DFT results

| Compound | Symmetry | Case | Method | Remark | Result |
|---|---|---|---|---|---|
| Cu2NiO4 | I4_1/a | - | HSE06 | - | electronic dielectric constant 8.71; refraction index 2.95; optical anisotropy Δn 0.525; normal-incidence reflectance below the band gap 0.244; α_e 11.6 Å³ per formula unit |
| MgZnPtO4 | Imma | at a temperature of 300 K | r2SCAN | - | upper cut-off frequency enclosing 50% of the integrated spectral thermal conductivity κ(ω) for 100 nm grains 95 cm^-1; upper cut-off frequency enclosing 90% of the integrated spectral thermal conductivity κ(ω) for 100 nm grains 246 cm^-1 |
| Ca2Pt3ZnSi4 | P-4m2 | - | r2SCAN | - | relative increase in electrical resistivity with temperature at 300 K 0.37 % per K; volume resistivity at 77 K 4.2 μΩ·cm; ρ_wire (8 nm, 300 K, best of three axes) 32 μΩ·cm; current-weighted average electron MFP ⟨ℓ⟩ at 300 K 5.7 nm; τ_Drude (300 K) 7.3 fs; electronic thermal conductivity from the Wiedemann–Franz law at 300 K 30 W/m-K |
| OsPS | P21/c | - | r2SCAN+SOC | The undoped crystal's own electrons and holes change the coefficient by 10 μV/K or more up to 10¹⁹ per cm³ at 900 K, and the second set's often at heavier doping and lower temperature too. Those values hang on the gap, and on giving electrons and holes the same relaxation time. r2SCAN usually makes a gap too narrow. HSE06 gives these bands a gap of 1.56 eV | intrinsic carrier concentration n_i at T = 600 K 2e+16 per cm³; intrinsic carrier concentration n_i at T = 900 K 1.1e+18 per cm³ |